ScZn11Si (space group C2/m) by r²SCAN -> scandium 3d occupation number per atom 2.4, Sc 3d-band center vs. E_F (occupied states) -1.86 eV, zinc 3d occupation number per atom 10, Zn 3d-band center vs. E_F (occupied states) -8.14 eV, silicon 3p occupation number per atom 4.0, Si 3p-band center vs. E_F (occupied states) -4.75 eV
RbK2NaBr4 (space group Cmcm) by r2SCAN+rVV10 -> rubidium 4p occupation number per atom 6.0, centroid of the occupied Rb 4p PDOS (E_VBM = 0) -9.19 eV, potassium 3p occupation number per atom 6.0, centroid of the occupied K 3p PDOS (E_VBM = 0) -11.55 eV, bromine 4p occupation number per atom 5.8, centroid of the occupied Br 4p PDOS (E_VBM = 0) -0.72 eV
BaBiVO5 (space group P-1) by r²SCAN -> vanadium 3d occupation number per atom 3.0, centroid of the occupied V 3d PDOS (E_VBM = 0) -3.29 eV, oxygen 2p occupation number per atom 5.0, centroid of the occupied O 2p PDOS (E_VBM = 0) -2.19 eV
Fr2GeOS2 (space group C2/m) by r2SCAN+rVV10 -> germanium 4s occupation number per atom 0.9, centroid of the occupied Ge 4s PDOS (E_VBM = 0) -8.63 eV, germanium 4p occupation number per atom 1.5, centroid of the occupied Ge 4p PDOS (E_VBM = 0) -4.79 eV, oxygen 2p occupation number per atom 5.0, centroid of the occupied O 2p PDOS (E_VBM = 0) -3.06 eV